DFT results

* full-Heusler Co₂FeAl(111) on top of hexagonal CdS(101̄0): r2SCAN+rVV10 shortest distance across the interface 2.17 Å, interface dipole barrier -0.981 eV
* 3C-Ag(100)/tetragonal SrHBr(001) contact: r2SCAN+rVV10 with HSE06 band edges (remark: this method failed a lab check: a barrier's change between two metals on one substrate) n-type Schottky barrier height 1.73 eV, p-type Schottky barrier height 3.04 eV
* spinel MgSc₂S₄(110) on top of cubic LiBr(110), coincidence cell 2: r2SCAN+rVV10 work of separation per unit area 0.649 J/m2, shortest distance across the interface 2.45 Å, interface dipole barrier -0.0224 eV
* monoclinic TaS₃(101̄) on top of tetragonal TaO₂(110): r2SCAN+rVV10 work of separation per unit area 0.724 J/m2, shortest distance across the interface 2.36 Å
* hexagonal Pt₂Si₃(0001)/hexagonal CuScO₂(101̄0) contact: r2SCAN+rVV10 with HSE06 band edges (remark: this method failed a lab check: a barrier's change between two metals on one substrate) n-type Schottky barrier height 1.59 eV, p-type Schottky barrier height 2.06 eV
* cubic PrB₆(111) on top of trigonal La₂O₂S(0001): r2SCAN+rVV10 shortest distance across the interface 1.53 Å, interface dipole barrier 1.19 eV
* tetragonal PbF₄(001) on top of cubic ZnGa₂O₄(100): r2SCAN+rVV10 work of separation per unit area 1.93 J/m2, shortest distance across the interface 1.87 Å, interface dipole barrier 0.158 eV
* bilayer with GaSe on top of InSe: r2SCAN+rVV10 with HSE06 band edges (remark: this method failed a lab check: barrier for holes) band offset VBM(InSe) − VBM(GaSe) -0.131 eV